rev-vdW-DF2 gives Ta_4 on fully CH3-terminated Si(111) (one CH3 on each top Si atom) (most stable configuration found, no reaction with the surface) (remark: the same calculation in r2SCAN+rVV10 missed its lab check; rests on an intact structure that is metastable against reacting with the surface) an E/atom above the bulk metal of 3.70 eV, an Eb = (E_slab + n E_atom − E_cluster/slab)/n of 4.55 eV and a binding energy relative to separate adsorbed clusters of 2 and 2 atoms (positive if bound) of 7.36 eV.

rev-vdW-DF2 predicts that Ti3 cluster on freestanding monolayer MoS2 with one in 16 top S atoms missing (most stable configuration found, no reaction with the surface) (remark: the same calculation in r2SCAN+rVV10 missed its lab check; the flat form isn't level) has an E/atom above the bulk metal of 1.15 eV and an Eb = (E_slab + n E_atom − E_cluster/slab)/n of 4.23 eV.

r2SCAN+rVV10 gives a 6-atom Ru cluster on bare TiN(111), ending in Ti (lowest form found, unreacted with the surface) (remark: this method missed its lab check; a much lower form may have been missed; a larger cell may hold a lower, longer shape; the slab's magnetism may be an artefact) an E/atom above the bulk metal of 0.25 eV, an Eb = (E_slab + n E_atom − E_cluster/slab)/n of 6.42 eV, a binding energy relative to separate adsorbed clusters of 4 and 2 atoms (positive if bound) of 0.24 eV and a binding energy relative to separate adsorbed clusters of 3 and 3 atoms (positive if bound) of 0.17 eV.

rev-vdW-DF2 gives Rh_2/α-cristobalite SiO2(101), F coverage 4.9 per nm² (most stable configuration found, no reaction with the surface) (remark: the same calculation in r2SCAN+rVV10 missed its lab check; rests on an intact structure that is metastable against reacting with the surface; the flat form isn't level) an E/atom above the bulk metal of 4.23 eV and an Eb = (E_slab + n E_atom − E_cluster/slab)/n of 1.88 eV.

rev-vdW-DF2 gives Ag_5 supported on non-terminated Ge(100) with a p(2×2) buckled-dimer structure (most stable configuration found, no reaction with the surface) (remark: the same calculation in r2SCAN+rVV10 missed its lab check) an E/atom above the bulk metal of 0.40 eV, an Eb = (E_slab + n E_atom − E_cluster/slab)/n of 2.37 eV and a binding energy relative to separate adsorbed clusters of 3 and 2 atoms (positive if bound) of 0.48 eV.

PBEsol gives the m-HfO2(-111)-supported Ni_5 cluster (bare support) (most stable configuration found, no reaction with the surface) (remark: the same calculation in r2SCAN+rVV10 missed its lab check) an E/atom above the bulk metal of 1.55 eV, an Eb = (E_slab + n E_atom − E_cluster/slab)/n of 3.91 eV and a binding energy relative to separate adsorbed clusters of 3 and 2 atoms (positive if bound) of 2.48 eV.

r2SCAN+rVV10 predicts that an adsorbed palladium cluster of 6 atoms on the clean W-terminated WC(0001) surface (most stable configuration found, no reaction with the surface) (remark: this method missed its lab check; a larger cell may hold a lower, longer shape; this method wrongly makes the bulk metal magnetic) has an E/atom above the bulk metal of -0.60 eV.

r2SCAN+rVV10 predicts that Co cluster with 5 atoms on Pt(111) (most stable configuration found, no reaction with the surface) (remark: this method missed its lab check; the program warned about an electronic state; the reference is hcp Co, though this method puts fcc lower) has an E/atom above the bulk metal of 0.49 eV.

r2SCAN+rVV10 predicts that a 6-atom Co cluster on monolayer h-BN (lowest form found, unreacted with the surface) (remark: this method missed its lab check; the reference is hcp Co, though this method puts fcc lower) has an E/atom above the bulk metal of 2.29 eV.

RPBE gives Pd cluster with 3 atoms on Cu(100) (most stable configuration found, no reaction with the surface) (remark: the same calculation in r2SCAN+rVV10 missed its lab check; this method wrongly makes the bulk metal magnetic) an E/atom above the bulk metal of 0.10 eV.

r2SCAN+rVV10 gives a 3-atom Cu nanocluster on the (100) face of Si0.5Ge0.5 (2×1 reconstruction, each dimer atom bearing one hydrogen atom) (most stable configuration found, no reaction with the surface) (remark: this method missed its lab check; rests on an intact structure that is metastable against reacting with the surface; the flat form isn't level) an E/atom above the bulk metal of 1.50 eV and an Eb = (E_slab + n E_atom − E_cluster/slab)/n of 2.64 eV.

r2SCAN+rVV10 predicts that a 5-atom Co cluster on Ru(0001), with a quarter layer of O in hcp hollows (2×2) (lowest form found, unreacted with the surface) (remark: this method missed its lab check; rests on an intact structure that is metastable against reacting with the surface; the slab's magnetism may be an artefact; the reference is hcp Co, though this method puts fcc lower) has an E/atom above the bulk metal of 0.90 eV.

r2SCAN+rVV10 gives a 6-atom Co cluster on the bare ZrN(100) surface (most stable configuration found, no reaction with the surface) (remark: this method missed its lab check; the reference is hcp Co, though this method puts fcc lower) an E/atom above the bulk metal of 1.08 eV.

r2SCAN+rVV10 gives a 2-atom Co cluster on bare β-Si3N4(0001) (most stable configuration found, no reaction with the surface) (remark: this method missed its lab check; the surface is metastable, as it has a lower form; the reference is hcp Co, though this method puts fcc lower) an E/atom above the bulk metal of 0.50 eV.

rev-vdW-DF2 gives a 3-atom Ta cluster on the bare AlN(10-10) surface (most stable configuration found, no reaction with the surface) (remark: the same calculation in r2SCAN+rVV10 missed its lab check; the flat form isn't level) an E/atom above the bulk metal of 2.33 eV and an Eb = (E_slab + n E_atom − E_cluster/slab)/n of 5.92 eV.